Q: What does PBEsol give for tetragonal Mo2TcAl2Si4 (I4/mmm, no. 139)?
A: The volume per atom is 13.6 Å^3/atom.

Task: estimate the r2SCAN result for hexagonal WMoC2 (P-6m2, no. 187).
Answer: volume per atom 10.4 Å^3/atom

Q: What does r²SCAN+rVV10 give for CaMn2P2 (P-3m1)?
A: The volume per atom is 19.3 Å^3/atom.

Q: What does PBEsol give for tetragonal Pd4AgCdP (P4/mmm, no. 123)?
A: The volume per atom is 15.4 Å^3/atom.